reaction of H2O2 with SiF2(OH)(OSiH3) in water to give SiF2(OH)(OOH) and SiH3(OH), 1 mol dm⁻³ in pure water, undissociated forms, no explicit solvent by r²SCAN-D4/SMD//B3LYP-D4 (remark: checked against only a few measurements) → Gibbs energy of reaction at 25 °C 32.7 kJ/mol
reaction of SiHF2(GeH3) with H2O2 in water to give H2O and SiF2(OH)(GeH3), 1 mol dm⁻³ in pure water, undissociated forms, no explicit solvent by r²SCAN-D4/SMD//B3LYP-D4 (remark: checked against only a few measurements) → Gibbs energy of reaction at 25 °C -449.2 kJ/mol
aqueous reaction H3PO4 + Ga(OH)2(OGaF2(H2O))(H2O) → P(O)(OH)2(OGaF2(H2O)) + Ga(OH)3(H2O), 1 mol dm⁻³ in pure water, undissociated forms, no explicit solvent by ωB97M-V/SMD//B3LYP-D4 (remark: checked against only a few measurements) → Gibbs energy of reaction at 25 °C 8.8 kJ/mol, electronic energy of reaction 11.7 kJ/mol
reaction of Br2 with Ge(OH)2(SiH3)2 in water to give GeBr(OH)2(SiH3) and SiH3Br, 1 mol dm⁻³ in pure water, undissociated forms, no explicit solvent by LC-ωPBE-D3(BJ)/SMD//B3LYP-D4 (remark: checked against only a few measurements) → Gibbs energy of reaction at 25 °C -272.3 kJ/mol